Calculated properties

At the HSE level, PbS2 (space group I4/mcm) shows a calculated min. direct gap of 1.34 eV.
According to HSE, CaCrP2O7 (space group P-1) has a calculated min. direct gap of 4.65 eV, a ρ of 3.23 g/cm^3 and a formation energy ΔE_cp relative to the most competing phases of 1 meV/atom.
According to HSE, beta-silver orthovanadate has a calculated min. direct gap of 2.35 eV.
According to HSE, NbPuO4 (space group C2/c) has a calculated min. direct gap of 2.67 eV.
According to HSE, wurtzite-stannite HgCu2SiS4 has a calculated min. direct gap of 1.69 eV, a calculated E_gap with SO coupling of 1.69 eV, a ρ of 5.14 g/cm^3 and a formation energy ΔE_cp relative to the most competing phases of -30 meV/atom. When it is measured, the density is 5.2271 g/cm³ (orthorhombic, X-ray density).
According to HSE06+D3, ZnO (zinc oxide) (space group F-43m) has a calculated min. direct gap of 2.43 eV and a ρ of 5.79 g/cm^3. When ZnO (F-43m) is measured, the band gap is 3.27 eV (zinc blende). When ZnO (zincite, P63mc) is measured, the density is 5.68 g/cm³ (specific gravity).
At the HSE level, Ta3InO9 (space group P21/m) shows a calculated min. direct gap of 4.58 eV and a calculated E_gap with SO coupling of 4.49 eV.
At the r²SCAN+U level, Ni3(AsO4)2 (nickel arsenate) (space group P21/c) shows a calculated min. direct gap of 3.29 eV and a calculated E_gap with SO coupling of 3.28 eV.
At the HSE level, orthorhombic gadolinium scandate shows a calculated min. direct gap of 6.18 eV.
At the r²SCAN0 level, MgSnF6 (magnesium hexafluorostannate) (space group Fm-3m) shows a calculated min. direct gap of 9.21 eV and a ρ of 3.56 g/cm^3.
At the HSE level, Bi2Ba3O6 (space group I4/mmm) shows a calculated min. direct gap of 1.67 eV.
At the HSE level, tetragonal erbium phosphate (remark: 4f levels left out) shows a calculated min. direct gap of 8.09 eV and a calculated E_gap with SO coupling of 8.08 eV.
According to r²SCAN+rVV10, Ga5CuSe8 (space group P-42m) has a calculated min. direct gap of 0.96 eV.
At the HSE level, Ti3Mn2O8 (space group C2/m) shows a calculated min. direct gap of 3.00 eV.
According to HSE, BaZnSe2O6 (space group P21/c) has a calculated min. direct gap of 5.34 eV.
According to HSE, sulvanite-type copper vanadium selenide has a calculated min. direct gap of 2.01 eV.